Ba2La2Nd2Mg3HfTa2O18 (P-1) by r2SCAN -> B0 147 GPa
CdP₂ (cadmium diphosphide) (P4₃2₁2, no. 96) by r²SCAN+rVV10 -> B0 67 GPa
Ge3Si (P3m1) by r2SCAN -> B0 78 GPa
SnGe4Si2 (P-1) by r2SCAN -> B0 72 GPa
SrBeGe (P6₃/mmc, no. 194) by PBEsol -> B0 58 GPa
Hf₂Pt₂InAs (I4̄2d, no. 122) by r2SCAN -> B0 150 GPa
Cu3HfTe3I (R3m) by r²SCAN+rVV10 -> B0 31 GPa
YGaSi (P-6m2) by r2SCAN -> B0 92 GPa
Ag₂AsS₃ (Cm, no. 8) by r2SCAN -> B0 47 GPa
NiCr2O7 (P21/c) by r²SCAN+U -> B0 27 GPa
AcMg₂Bi₂ (P3̄m1, no. 164) by r²SCAN+rVV10 -> B0 45 GPa
ScNbN2 (I41/amd) by r2SCAN -> B0 273 GPa